Simulation summary

* Al2 Si1 Zr1 [Pmma], (001) slab: r²SCAN surface energy γ 1.1 J/m^2
* Ge3 Ti1 Zr4 [I4/mcm], (101) slab: r²SCAN surface energy γ 1.8 J/m^2